DFT results

PBEsol gives Cu2ZnGeTe4 [I-4] (at 4.5 GPa) a calculated VBM–CBM gap of 0.00 eV.

HSE06 gives trigonal ordered Na<sub>0.5</sub>Li<sub>0.5</sub>ScS<sub>2</sub> [P3m1] (-4.5% (0001) biaxial strain) a calculated VBM–CBM gap of 2.04 eV.

HSE06 predicts that monoclinic Fe<sub>5</sub>Ni<sub>6</sub>Ga [C2/m] has a calculated VBM–CBM gap of 0.00 eV.

HISS gives orthorhombic HfRhPb [Pnma] (with the lattice vectors of HfRhGe) a calculated VBM–CBM gap of 0.00 eV.

PBEsol predicts that Sc₂Pr₂PbO₇ [I4/mmm, no. 139] (at 4 GPa) has a calculated VBM–CBM gap of 0.00 eV.

LAK predicts that monoclinic ordered Ag<sub>2</sub>GeS<sub>2</sub>Te<sub>0.5</sub>Se<sub>0.5</sub> [Cm] (+2% (001) biaxial strain) has a calculated VBM–CBM gap of 1.08 eV.

PBEsol predicts that La2Pd4Pt2Al [C2/m] (+1.2% uniaxial strain along [001]) has a calculated VBM–CBM gap of 0.00 eV.

HSE06 gives cubic Fe<sub>5</sub>Al<sub>3</sub> [Im-3m] a calculated VBM–CBM gap of 0.00 eV.

AM05 gives BaTi2InO6 [Cm] (on the lattice of BaTi2AlO6) a calculated VBM–CBM gap of 0.00 eV.

PBEsol predicts that a sheet of HfSn2S6 (+1.2% biaxial strain in its plane) has a calculated VBM–CBM gap of 0.96 eV.

r2SCAN predicts that tetragonal AgCu<sub>2</sub>AsSe<sub>4</sub> [I-42m] has a calculated VBM–CBM gap of 0.00 eV.

When unstrained Ti3AlC2 (MAX phase, P63/mmc) is measured, the band gap is 0 eV (a metal, no gap). r2SCAN gives α-Ti<sub>3</sub>AlC<sub>2</sub> (sheared by +4.5% between the [1-100] and [0001] axes) a calculated VBM–CBM gap of 0.00 eV.

HSE06 gives monoclinic Ag<sub>4</sub>HgGe<sub>2</sub>O<sub>7</sub> [Cc] a calculated VBM–CBM gap of 0.88 eV.

HSE06 gives monoclinic ZrTi<sub>2</sub>PdNi<sub>3</sub>P<sub>4</sub> [Pm] a calculated VBM–CBM gap of 0.00 eV.

PBEsol predicts that orthorhombic MgH<sub>2</sub> [Pnma] has a calculated VBM–CBM gap of 1.71 eV.

r2SCAN+rVV10 predicts that tetragonal Ti<sub>4</sub>VN<sub>4</sub> [I4/m] has a calculated VBM–CBM gap of 0.00 eV.

SOGGA11 gives monoclinic N<sub>2</sub>S<sub>3</sub>O [Cc] a calculated VBM–CBM gap of 2.25 eV.

HSEsol gives hexagonal CeZnIn [P6<sub>3</sub>/mmc] (+0.75% (11-20) biaxial strain) a calculated VBM–CBM gap of 0.00 eV.

HSE06+D3 gives triclinic C<sub>6</sub>H<sub>10</sub>Cl<sub>4</sub>N<sub>4</sub>Pt [P-1] (P = 2 GPa) a calculated VBM–CBM gap of 3.87 eV.

PBEsol predicts that Ti2WAl3 [Cmmm] has a calculated VBM–CBM gap of 0.00 eV.

r2SCAN gives tetragonal Ti<sub>2</sub>CrZn [P4/mmm] a calculated VBM–CBM gap of 0.00 eV.

Measurements on unstrained HfO2 (amorphous) find a band gap of 5.7 eV (electron energy loss spectroscopy). M06-2X gives orthorhombic HfO<sub>2</sub> [Pmn2<sub>1</sub>] (sheared by +3.38% between the [100] and [010] axes) a calculated VBM–CBM gap of 8.52 eV.

HSE06 predicts that triclinic Rb<sub>2</sub>Sb<sub>2</sub>OSe<sub>3</sub> [P1] has a calculated VBM–CBM gap of 2.80 eV.

HSE06 gives In3BAs2Sb2 [Pmm2] a calculated VBM–CBM gap of 0.00 eV.